Calculated properties

Formula & Theory & Remark & Δ$_{r}$E for separately adsorbed species [eV] \\
\hline
the reaction RuO(CH2CHCHCH2)* → Ru(CH2CHCHCH2)* + O* on Ru(0001) & rev-vdW-DF2 & this method puts whole depositions too far uphill & -0.23 \\